Calculated properties

r2SCAN+rVV10 predicts that the neutral Pt vacancy in La₂Ir₂Pt₂P₃ (I4̄m2, no. 119) (36 atoms/cell) has a mean density of states in a window of roughly ±0.4 eV centred on E_F of 0.346 states/eV per atom.
HSE predicts that the (100) surface of Hf2Zr3Rh3 (Immm) (8.5 Å film) (remark: doubtful: it includes the strain energy of another functional's geometry) has a surface energy σ of 2.08 J/m^2.
MACE-MPA-0+D3(BJ) (machine-learned potential) gives Cd3InGaO6 (R3m) a modulus of rigidity (Hill average) of 26.14 GPa, a VRH Young's modulus of 73.22 GPa, a C11 of 154.4 GPa, a C12 of 98.15 GPa, a C13 of 98.28 GPa and a C33 of 215.9 GPa.
GGA-PBEsol predicts that Cr substituting for Mg (4-fold site) in Mg2SiO4 (Cmc21) (1 in 12) has a substitution energy of 3.36 eV.
GGA-PBEsol gives a (100)-oriented Sr₂AlBiO₆ surface (I4/m, no. 87) (thickness t = 5.6 Å) an ionization energy of 5.23 eV.
HSE gives Pb substituting for Ag in Ag2CdSiS4 (Pmn21) (1 in 8) a substitution energy of 1.58 eV.
SevenNet-0 (machine-learned potential) gives a neutral Si vacancy in TbAu2Si2 (I4/mmm) (25-atom cell, from the pure elements) a formation enthalpy of 0.39 eV.
PET-OMat-S (machine-learned potential) predicts that a Hf substitutional on U in USbTe (P4/nmm, no. 129) (1/8 substitution) has a substitution energy of 0.24 eV.